{"compound": "OH-covered a-Al2O3 with 7.2 OH nm⁻²", "system": "reaction O-H* + Si2Cl6 → O-Si(SiCl3)Cl2* + HCl (first ligand exchange; SiCl3 = trichlorosilyl), 1.11 nm² cell", "method": "r²SCAN+rVV10", "remark": "one patch of a glass that a learned potential made; other bonds change too", "Bader charge of reacting O (TS) [e]": -1.57, "Bader charge of reacting H (TS) [e]": 0.60, "Bader charge of reacting Si (TS) [e]": 2.31, "Bader charge of reacting Cl (TS) [e]": -0.67}
{"compound": "wurtzite gallium(III) nitride", "system": "Ca–In defect pair (Ca_{Ga}–In_{Ga}), charge +1, spin 1, about Cs symmetry, nucleus: N with 4 Ga at 1.93 to 1.95 Å, 2.89 Å from the atom with the most spin, mean of 2 alike", "method": "r²SCAN on HSE06 geometries", "¹⁴N nuclear quadrupole coupling constant [MHz]": 0.35, "site spin magnetisation (Voronoi-cell integration) [electrons]": 0.067}
{"compound": "hydroxylated SnO2(rutile)(110), 4.7 nm⁻² terminal / 4.7 nm⁻² bridging OH, with 7.0 nm⁻² OH → Br", "system": "1.29 nm² cell", "method": "r²SCAN+rVV10", "remark": "sensitive to the slab's thickness", "pre-modification mean Bader charge of surface Sn that becomes bonded to 1 added Br [e]": 2.61, "mean net atomic charge (Bader) after modification, surface Sn with 1 added Br neighbors [e]": 2.49, "initial mean bond distance to back-bonded O neighbours, intact bonds, for surface Sn that takes up 1 added Br [Å]": 2.069, "avg. Sn-O back bond length, modified surface, intact bonds, surface Sn with 1 added Br [Å]": 2.060}
{"compound": "clean Ge(100)-p(2×2) with buckled dimers", "system": "Cl atom (bonded to Ge of the surface; one of 2 alike) of the adsorbed product of the step MoO2Cl* → MoO2* + Cl* (earlier: MoO2Cl2 dissociates at its bond to Cl), coverage 0.78 per nm²", "method": "r²SCAN ΔSCF on r²SCAN+rVV10 geometries", "remark": "not checked against measurements; the product may have lower forms", "Cl 2p3/2 binding energy minus that of Cl bonded to Mo in gaseous MoO2Cl2 [eV]": -3.47, "Cl 2p3/2 binding-energy shift excluding final-state relaxation, relative to Cl bound to Mo in gaseous MoO2Cl2 [eV]": -1.50, "final-state contribution to the Cl 2p3/2 core-level shift relative to Cl bonded to Mo in gas-phase MoO2Cl2 [eV]": -1.97}
{"compound": "dissociation of adsorbed SiH2I2 into adsorbed SiH2I and I on CO-precovered Ni/Si-terminated NiSi(111) (8.6 CO/nm²)", "system": "1.16 nm² cell", "method": "harmonic transition-state theory on r²SCAN+rVV10//rev-vdW-DF2", "remark": "the same calculation in rev-vdW-DF2 missed its lab check on clean surfaces' barriers; the surface itself rearranges; the layer rearranges into a higher form than its reference, and a lower one may exist", "log10 of the reverse rate constant in s⁻¹ at 300 °C, per site at unit coverages": -11.0}
{"compound": "bond-breaking step RuH2(PF3)4* → RuH(PF3)4* + hydrogen adatom on ruthenium (0001) with a preadsorbed CO density of 5.7 nm⁻²", "system": "1.59 nm² cell", "method": "r²SCAN+rVV10//rev-vdW-DF2", "remark": "the same calculation in rev-vdW-DF2 missed its lab check on clean surfaces' barriers", "Ea,app (from the gas-phase reactant) [eV]": -2.42}
{"compound": "aqueous PAA oxidation of the Si-C bond of Si(OH)F2-CH2SiH3, cluster model of SiC or SiCO", "system": "3 further explicit waters, etchant at 1 mol/L, multistep oxidation", "method": "ωB97M-V/SMD//B3LYP-D4", "remark": "this method missed its lab check; the change with temperature is unreliable; probably too high, as this functional overestimates saddles with a long O-O bond", "Gibbs free energy barrier at 80 °C (largest rise from the reactants or any preceding minimum) [kJ mol⁻¹]": 134.5, "decadic logarithm of the Eyring–Polanyi rate per bond in s⁻¹ at 80 °C with etchant at 1 mol dm⁻³": -7.0}
{"compound": "am-HfO2 with a surface OH concentration of 6.7 per nm²", "system": "surface Hf atom (bonded to 6 O, and to Cl of the adsorbate; 3.1 Å below the adsorbate-free surface's top heavy atom) beside intact adsorbed SnCl4, coverage 0.84 per nm²", "method": "HSE06 ΔSCF on r²SCAN+rVV10 geometries", "remark": "its lab check passed, but had no case like this; one small patch, and a learned potential made the glass; its calibration, in a metal, may not carry over; less sure for a transition metal in a compound", "Hf 4f7/2 binding energy (referenced to the vacuum level of the adsorbate-free surface, calibrated to one measured line) [eV]": 21.10}
{"compound": "clean (2 × 1) Si(001) surface", "system": "band of the scissor of SiH2 bonded to Cl and Ge (one mode per cell) at the reacting site after the step SiH3Cl(g) → SiH2Cl* + H* (at neighbouring atoms of two dimers in one row (bare Si and bare Ge)), 2.4 nm² cell", "method": "rev-vdW-DF2", "remark": "the product may have lower forms", "harmonic vibrational frequency [cm-1]": 897}
{"compound": "S diffusion along the coincidence interface of Cu(111) with O-terminated α-quartz SiO2(0001)", "system": "matched at 4:1 surface cells, rotated by 0°, SiO2 strained by 2.8% and 2.8%", "method": "RPBE", "remark": "the same calculation in r2SCAN missed its lab check; an idealized interface", "segregation energy relative to the most stable site in bulk Cu (negative = favourable) [eV]": -0.99}
{"compound": "ruthenium monoaluminide", "space_group": "Pm-3m, No. 221", "system": "vacancy-assisted Sc migration, on Al's site, paired with a vacancy of Al", "method": "RPBE on r²SCAN geometries", "remark": "the same calculation in r2SCAN missed its lab check; a structure wasn't relaxed in its final electronic state; an upper bound; the vacancy wasn't relaxed in its final electronic state", "extrinsic diffusion activation energy (fixed vacancy concentration) [eV]": 2.89}
{"compound": "bixbyite indium sesquioxide", "system": "Hg substituting for In, on the In site with 6 O neighbours at a mean 2.19 Å, net spin 0 μB at charge +1 and 1 μB at charge 0", "method": "r2SCAN meta-GGA", "remark": "such energies were too low in their lab check", "vertical emission energy for radiative electron capture at charge state +1 [eV]": 0.52}